Computed values

At the ωB97M-V//r2SCAN+rVV10 level, the reaction Ga* + 3 F* + Hacnac(g) → Ga vacancy + GaF2(acnac)(g) + HF(g) (acnac = 4-iminopent-2-en-2-olate) at a top Ga atom (originally bonded to 5 F) on five-coordinate site of GaF3(01-12) (simulation cell with a 2.01 nm² cross-section parallel to the surface) (remark: r2SCAN+rVV10 missed its lab check on which materials etch) shows an overall reaction energy per removed atom of 3.39 eV. According to r2SCAN+rVV10, the band of the O-H stretch of hydrogen-bonded OH bonded to Ge (the higher in wavenumber of 2 such; one mode per cell) at the reacting site after the step Ge-O-H* + Hf(NMe2)4 → Ge-O-Hf(NMe2)3* + HNMe2 (earlier: GeCl4 binds at O-H and loses Cl as HCl, then H2O replaces the grafted group's Cl with OH, releasing HCl (three times)) on (101) surface of α-cristobalite SiO2 with 4.9 Q³ silanols/nm² (cell covering 1.6 square nanometres) (remark: not checked against measurements; the product may have lower forms) has an infrared intensity I_⊥ (per cell, field perpendicular to the surface plane) of 27 km/mol. At the r2SCAN level, an O atom (bonded to 4 In; 3.82 Å from the defect) at interstitial H (charge +1; as a hydroxyl; nearest metals In at 2.5 Å, In at 2.5 Å, In at 2.6 Å, In at 2.9 Å and Ga at 3.0 Å) in amorphous ternary oxide containing indium and gallium in a mole ratio of 2 to 1 (remark: not checked against measurements; a learned potential made the glass; without the cell's charged background, about 0.2 eV higher per unit of positive charge; with the core hole its sign may differ) shows a ΔE_B(O 1s, initial state) with respect to the pristine-film O average of 0.19 eV and a ΔE_B(O 1s, initial state) with respect to the same site in the defect-free cell of 0.10 eV. At the HSE06 ΔSCF on r2SCAN+rVV10 geometries level, a surface Si atom (bonded to 3 Si, and to Ti of the adsorbate; 0.2 Å below the adsorbate-free surface's top heavy atom) beside the adsorbed product of the step Ti(NMe2)4 → Ti(NMe2)3* + NMe2* on bare Si(100) slab with p(2×2) dimer buckling (areal coverage of 0.85 per square nanometer) (remark: its lab check passed, but had no case like this; the product may have lower forms) shows a binding energy E_b of the silicon 2p3/2 level with respect to the vacuum level of the surface without adsorbates (calibrated to one measured line) of 103.93 eV and a XPS chemical shift of Si 2p3/2 from the substrate component of -0.37 eV. At the LC-ωPBE-D3(BJ)/SMD//B3LYP-D4 level, H3PO4-mediated hydrolytic scission of the Si–O bond in aqueous Si(OH)3-OSn(OH)3 (a molecular model of tin silicate) (explicit solvation by 3 further H2O, 1 mol dm⁻³ etchant, by an associative mechanism) (remark: this method missed its lab check; includes the metal's uptake of water; the metal may hold too few waters; forms with a further bridge, which can be much lower, were left out) shows a free energy of the pre-reaction complex with respect to the isolated reactants at 25 °C of -51.8 kJ mol⁻¹ and a G_rel of the 1st intermediate (adduct, T = 25 °C, referenced to separated reactants) of 5.2 kJ mol⁻¹. According to harmonic transition-state theory on rev-vdW-DF2, the reaction HfCp2(NH)Cl* → HfCp2(NH)* + Cl* on Hf/N-terminated HfN(100) (remark: this method missed its lab check on barriers) has a decadic logarithm of the forward rate coefficient in s⁻¹ at 200 °C of 11.1, a decadic logarithm of the forward rate coefficient in s⁻¹ at 300 °C of 11.3 and a decadic logarithm of the forward rate coefficient in s⁻¹ at 400 °C of 11.5. At the rev-vdW-DF2 level, the transition state of boron in-diffusion at the (100) surface of rhodium (1.7 B/nm², most stable subsurface site at depth ≤ 2.15 Å ↔ most stable site at depth 2.15–4.3 Å) shows a ν_⊥(B) (lower of two modes perpendicular to the path, fixed host) of 398 cm⁻¹ and a larger of the two boron normal-mode frequencies transverse to the reaction path with the host immobilized of 751 cm⁻¹. According to one-shot HSE06 on r2SCAN+rVV10 orbitals and geometries, a free-standing (001) film of 6 cation layers cut from tetragonal (P42/nmc) ZrO2 (indexed on a 3.6 × 3.6 × 5.2 Å cell, with 1 HCl taken up on each face per 26 Å² cell) (remark: not checked against measurements; the film left that phase as it relaxed, and what it became depends on the search; the bare film is only metastable) has an E_ads per HCl on the clean slab (negative if exothermic) of -1.668 eV. At the all-electron r2SCAN ΔSCF on r2SCAN+rVV10 geometries level, a Si atom (bonded to 4 Cl) of gaseous silicon tetrachloride (SiCl4) (isolated, in vacuum) shows a Si 2p3/2 CLS relative to Si coordinated to 4 H in an isolated SiH4 molecule of 2.87 eV. At the harmonic transition-state theory on rev-vdW-DF2 level, the reaction Ru(C2H5)Cp(CO)2* → Ru(cyclo[CCHCHCHCH])(C2H5)(CO)2* + H* on Ru(10-15) precovered with 8.9 CO per nm² (1.69 nm² cell) (remark: this method missed its lab check on clean surfaces' barriers; the barrier may be far too high, as the path may not begin at the reactant's lowest pose; may be too fast, as any rise to the separated fragments isn't counted) shows a decadic logarithm of the forward rate coefficient in s⁻¹ at 200 °C of 2.2, a decadic logarithm of the forward rate coefficient in s⁻¹ at 300 °C of 4.1 and a decadic logarithm of the forward rate coefficient in s⁻¹ at 400 °C of 5.4. At the r2SCAN level, a Mo_Zn center in zinc oxide (+2 charge state with 2 unpaired e⁻) (remark: rough, as an atom is too loosely held to be harmonic; its structure depends on the supercell's size) shows a longitudinal force constant Φ_L(Mo–O) for the 3 O atoms nearest to Mo of 16.3 eV/Å², a bond-stretching force constant k between Mo and its 4th closest O atom of 5.6 eV/Å² and a bond-stretching force constant k between Mo and its 5th closest O atom of 2.0 eV/Å². According to r2SCAN molecular dynamics, one impact of a neutral 25 eV He atom on pristine tungsten (100) surface (normal impact, aim point at in-plane distances of 1.86 and 1.91 Å from two outermost-layer W atoms, sample at 0 K, depths referenced to the topmost host atom, negative outward) (remark: one trajectory, not a mean) has a distance from the impinging particle to its closest neighbor after 12.3 fs of simulation time of 1.20 angstrom, a distance from the impinging particle to its closest neighbor after 14.8 fs of simulation time of 1.49 angstrom, a distance from the impinging particle to its closest neighbor after 38.7 fs of simulation time of 1.04 angstrom, a distance from the impinging particle to its closest neighbor after 49.2 fs of simulation time of 1.24 angstrom, a distance from the impinging particle to its closest neighbor after 91.6 fs of simulation time of 1.37 angstrom and a distance from the impinging particle to its closest neighbor after 149.1 fs of simulation time of 1.42 angstrom. According to r2SCAN+rVV10 on r2SCAN geometries, an Rh atom inserted into amorphous MgAl2O4 (q = 0, cell-to-cell mean) (remark: not checked against measurements; a learned potential made the glass; a lower path may be missing) has an energy barrier to migrate 10 Å from the most stable site of 2.21 eV. At the r2SCAN level, an O atom (bonded to 4 In; 3.89 Å from the defect) at an O vacancy with one H 3.2 Å away (charge -1; as H on metal; the missing O was bonded to 4 In; the metals nearest to the vacant site are In at 1.8 Å, In at 1.8 Å, In at 2.4 Å, In at 3.8 Å and In at 3.8 Å) in amorphous ternary oxide containing indium and gallium in a mole ratio of 3 to 1 (remark: such values missed their lab check; a learned potential made the glass; metals trap two of the electrons, and in HSE06 such forms are almost never as stable as charge +1; the sign means little, as η is near 1) shows a ¹⁷O NMR quadrupolar coupling parameter C_Q of 2.17 MHz and a quadrupolar asymmetry parameter η_Q of 0.90. According to binary-encounter-Bethe (BEB) theory on G0W0 levels//ωB97X-D3(BJ), gaseous FeI3 (name: iron triiodide) (remark: not checked against measurements) has a Maxwellian-averaged ionization rate coefficient at an electron temperature of 2 eV of 9.9e-16 m³/s, a Maxwellian-averaged ionization rate coefficient at an electron temperature of 3 eV of 7.2e-15 m³/s, a Maxwellian-averaged ionization rate coefficient at an electron temperature of 5 eV of 4e-14 m³/s and a Maxwellian-averaged ionization rate coefficient at an electron temperature of 10 eV of 1.7e-13 m³/s. According to PBEsol on r2SCAN geometries, Mo on Al's site in ScAl (space group Pm-3m) (remark: not checked against measurements) has a heat of solution of molybdenum (references: bulk Mo and bulk Al) of 0.21 eV.